## aqueous [WO2F3(OH)]³⁻, distorted octahedral, doublet
ωB97M-V/SMD//B3LYP-D4 with no outer waters results
orbital energy of the HOMO: -5.572 eV
E(LUMO) (may correspond to a diffuse state): 1.186 eV
dipole moment about the center of mass: 3.18 D

## HCl-dosed hydroxylated monoclinic HfO2(-111) slab with 2.3 terminal and 2.3 bridging OH nm⁻² and 6.1 HCl nm⁻², recoil ejection of HCl from the surface, kick along the outward normal to the group HCl as a whole, which has no covalent bonds to the surface and whose Cl is outermost, 1.31 nm² cell at 0 K, one trajectory after a recoil of 0.3374 eV
r²SCAN molecular dynamics results
potential energy change at 40.3 fs: 0.06 eV
potential energy change at 85.3 fs: 0.15 eV
potential energy change at 142.3 fs: 0.21 eV